Compound  Space group  Theory  Result
AuRhTe4  #12  r²SCAN+rVV10  electrons per atom (filled shells, Te 5p) 4.1; band centre from the Fermi level (filled shells, Te 5p) -3.49 eV
TlTiHF6  #1  r²SCAN  electrons per atom (filled shells, Tl 6s) 1.9; band centre from the valence band top (filled shells, Tl 6s) -1.03 eV; electrons per atom (filled shells, Tl 6p) 0.3; band centre from the valence band top (filled shells, Tl 6p) -3.26 eV; electrons per atom (filled shells, Ti 3d) 1.8; band centre from the valence band top (filled shells, Ti 3d) -3.87 eV
ScPd6Au5  Immm  r²SCAN  electrons per atom (filled shells, Sc 3d) 1.7; band centre from the Fermi level (filled shells, Sc 3d) -2.82 eV; electrons per atom (filled shells, Pd 4d) 9.4; band centre from the Fermi level (filled shells, Pd 4d) -2.31 eV; electrons per atom (filled shells, Au 5d) 9.7; band centre from the Fermi level (filled shells, Au 5d) -4.12 eV
Ba2ZnSn2  #12  r²SCAN  electrons per atom (filled shells, Sn 5p) 3.8; band centre from the Fermi level (filled shells, Sn 5p) -1.95 eV
RbZn4(BO3)3  P2/c  r²SCAN  electrons per atom (filled shells, Rb 4p) 6.0; band centre from the valence band top (filled shells, Rb 4p) -9.09 eV; electrons per atom (filled shells, Zn 3d) 9.9; band centre from the valence band top (filled shells, Zn 3d) -4.40 eV; electrons per atom (filled shells, B 2p) 1.0; band centre from the valence band top (filled shells, B 2p) -4.76 eV
C20H12AgN3O3  #2  r²SCAN+rVV10  electrons per atom (filled shells, N 2p) 3.0; band centre from the valence band top (filled shells, N 2p) -5.61 eV; electrons per atom (filled shells, H 1s) 0.7; band centre from the valence band top (filled shells, H 1s) -6.11 eV
Ba2MnZrS6  #14  r²SCAN  electrons per atom (filled shells, Ba 5p) 6.0; band centre from the Fermi level (filled shells, Ba 5p) -11.94 eV; electrons per atom (filled shells, Mn 3d) 5.3; band centre from the Fermi level (filled shells, Mn 3d) -3.50 eV; electrons per atom (filled shells, Zr 4d) 2.8; electrons per atom (filled shells, S 3p) 4.9
C15H17FN2O5  #4  r²SCAN+rVV10  electrons per atom (filled shells, C 2p) 2.7; band centre from the valence band top (filled shells, C 2p) -5.09 eV; electrons per atom (filled shells, H 1s) 0.7; band centre from the valence band top (filled shells, H 1s) -5.30 eV; electrons per atom (filled shells, O 2p) 4.4; band centre from the valence band top (filled shells, O 2p) -4.03 eV
Ti4BiSb  #107  r²SCAN  electrons per atom (filled shells, Sb 5s) 1.5; band centre from the Fermi level (filled shells, Sb 5s) -10.43 eV; electrons per atom (filled shells, Sb 5p) 3.9; band centre from the Fermi level (filled shells, Sb 5p) -3.77 eV
KTl2CeBr6  #14  r²SCAN+U  electrons per atom (filled shells, Ce 4f) 1.2; band centre from the valence band top (filled shells, Ce 4f) -0.17 eV; electrons per atom (filled shells, Br 4p) 5.4; band centre from the valence band top (filled shells, Br 4p) -2.25 eV
ZrPdAl2  #123  r²SCAN  electrons per atom (filled shells, Zr 4d) 3.2; band centre from the Fermi level (filled shells, Zr 4d) -1.70 eV; electrons per atom (filled shells, Pd 4d) 9.4; band centre from the Fermi level (filled shells, Pd 4d) -4.09 eV; electrons per atom (filled shells, Al 3p) 2.2; band centre from the Fermi level (filled shells, Al 3p) -3.37 eV
La3Ni2RhPt6  #166  r²SCAN  electrons per atom (filled shells, La 5d) 2.2; band centre from the Fermi level (filled shells, La 5d) -3.23 eV; electrons per atom (filled shells, La 4f) 0.2; band centre from the Fermi level (filled shells, La 4f) -2.31 eV; electrons per atom (filled shells, Ni 3d) 8.8; band centre from the Fermi level (filled shells, Ni 3d) -1.69 eV